Calculated properties

A Ti dopant on a Hf site neighboring a Ba dopant on a Hf site in monoclinic hafnia (charge -3, spin 1/2, about C1 symmetry, nucleus: Hf with 7 O at 2.03 to 2.26 Å, 3.34 Å from the atom with the most spin) was studied in DD-PBE0 on HSE06 geometries (remark: hardly checked against measurements for such a metal; the isotropic part lacks core polarization), where its isotropic hyperfine coupling constant of ¹⁷⁷Hf equals 7.61 MHz and its ¹⁷⁷Hf dipolar HFC A_dip (A∥ = A_iso + 2A_dip) equals 0.31 MHz.